{"formula": "Ag4Sn", "sg": "R-3m", "xc": "LDA", "E_f [eV/atom]": 0.08}
{"formula": "Cd10SSeTe8", "sg": "C2/m", "xc": "PET-OMat-S (machine-learned potential)", "E_f [eV/atom]": -0.31}
{"formula": "Ta4RhSn", "sg": "I422", "xc": "PBEsol", "E_f [eV/atom]": -0.01}
{"formula": "W2VSnS8", "sg": "Imm2", "xc": "rVV10", "E_f [eV/atom]": -0.65}